First-principles data

Within DFT (r2SCAN), Sc3Cu2Al4 (C2/m) is found to have an average volume per atom of 17.4 A^3/atom.
Cs₈Br₃Cl₄F (C2/m, no. 12) was studied in r2SCAN+rVV10, where its average volume per atom equals 41.8 A^3/atom.
RbHgIrF₆ (P312, no. 149) was studied in DFT (r2SCAN), where its average volume per atom equals 19.2 A^3/atom.
Within r2SCAN+rVV10, Pb(XeF₂)₃(AsF₆)₂ (C2/m, no. 12) is found to have an average volume per atom of 16.3 A^3/atom.